Calculated properties

Compound, Symmetry, Case, Theory, Result
SrIn4Sn, P6/mmm, -, r2SCAN meta-GGA, total DOS at the Fermi energy calculated with SOC 0.38 per eV per atom
Na2CaFeO4, I-4, -, r²SCAN+U shifted to the HSE06 gap, lowest photon energy with direct absorption coefficient α_dir ≥ 1 μm⁻¹ 3.16 eV; theoretical absorption onset relative to the band gap 0.02 eV; lowest photon energy with direct absorption coefficient α_dir ≥ 10 μm⁻¹ 3.29 eV; absorption coefficient at 589 nm from direct transitions 0.00 per μm; η_max of an ideal 0.5 μm thick solar cell (direct transitions only) 3.0 %
Sr3Pd2Zn2P4, P-3m1, -, r2SCAN meta-GGA, atomic volume 21.4 Å3/atom
Ba2ZrTiS6, R-3m, -, r2SCAN meta-GGA, mean net atomic charge of Ba from Bader analysis 1.58 e; mean net atomic charge of Zr from Bader analysis 2.16 e; mean net atomic charge of Ti from Bader analysis 1.89 e; mean net atomic charge of S from Bader analysis -1.20 e
Na3CrNp2N6, C2/m, -, r2SCAN meta-GGA, energy separation between the spin-up and spin-down valence band maxima 0.55 eV; onset of opposite-spin states above the bottom of the conduction band 0.57 eV
HoReB4, Pbam, -, r2SCAN meta-GGA, modulus of elasticity in shear 206 GPa; elastic modulus (E) 483 GPa; transverse contraction ratio 0.17; volumetric mass density 10.7 g/cm^3; hydrostatic bulk modulus 244 GPa; elastic anisotropy (universal index) 0.02
SrGaTeO6, P-31c, -, r2SCAN meta-GGA, μ_0M_s 0.093 T; P(E_F) -100 %
cubic Laves phase YbRh2, -, -, r2SCAN meta-GGA, heat of formation -0.64 eV/atom
Sr3Mg4, I4/mmm, -, r2SCAN meta-GGA, average atomic basin volume of strontium from Bader analysis 29.7 Å^3; average atomic basin volume of magnesium from Bader analysis 39.3 Å^3
Pd6InSn, P4/mmm, -, r2SCAN meta-GGA, electronic DOS at the Fermi energy 0.63 per eV per atom
Cu2O(SeO3)2, Pba2, -, r²SCAN+rVV10, K_0 46 GPa
Mn3FeO8, P63mc, -, r²SCAN+U, elastic constant C11 294 GPa; elastic constant C12 90.1 GPa; elastic constant C13 78.5 GPa; elastic constant C33 188 GPa; elastic constant C44 65.7 GPa
Ta2Cr3Cu, P63/mmc, -, r2SCAN meta-GGA, net magnetization 0.04 μB/atom
V12IrGa3, Pmmm, 193Ir Mössbauer spectrum, r2SCAN meta-GGA, Ir isomer shift δ (vs. Ir metal) 2.54 mm/s
Pd6InBi, P4/mmm, -, r2SCAN meta-GGA, indium electric field gradient (V_zz) 0.35 ×10²¹ V/m²; In quadrupolar asymmetry parameter η_Q 0.00; In quadrupolar coupling constant C_Q (absolute value) 6.48 MHz; highest-frequency In NQR line 1.08 MHz; bismuth electric field gradient (V_zz) 2.05 ×10²¹ V/m²; Bi quadrupolar asymmetry parameter η_Q 0.00
Mg6GaBi3, Pbam, -, r²SCAN+rVV10, heat of formation -0.18 eV/atom